First-principles data

We ran PET-MAD-S 1.6 (machine-learned potential) on tetragonal V4Mo5 (I4/mmm) and found that its volume is 14.6 Å³/atom.